PBEsol run on ZnIn5 (space group C2/m, No. 12) finished: B0 = 46 GPa
HSE06 run on Ge5C3 (space group Cm, No. 8) finished: B0 = 128 GPa
PET-OMAD-S (machine-learned potential) run on Ru2TaV3 (space group P4/mmm, No. 123) finished: B0 = 225 GPa
PBEsol run on BaSrCa2Sb2O (space group I4mm) finished: B0 = 45 GPa
PET-OMAD-S (machine-learned potential) run on YIn3Sc3N7 (space group R3m, No. 160) finished: B0 = 180 GPa
r2SCAN run on In2AlN3 (space group Imm2, No. 44) finished: B0 = 161 GPa
PET-OMat-S (machine-learned potential) run on TiWC2 (space group P-6, No. 174) finished: B0 = 258 GPa
PBEsol run on B2 AlRu (space group Pm-3m, No. 221) finished: B0 = 221 GPa; vs experimental value: bulk modulus = 208 GPa